First-principles data

compound & space group & system & functional & calculated E$_g$^dir [eV] \\
\hline
PTO & Imma & - & mTASK & 2.922 \\
Ca$_3$Ga$_2$As$_4$ & C2/c & on the lattice of Ca3Ga2P4 & HSE06 & 1.372 \\
LiRhF4 & Cmmm & +2.4% uniaxial strain along [010] & AM05 & 1.317 \\
Mg2ZnO3 & Immm & - & EV93 & 3.900 \\